{"formula": "NiFeW4B4", "sg": "No. 128", "xc": "DFT-r2SCAN", "mean atomic volume [Å3/atom]": 10.4}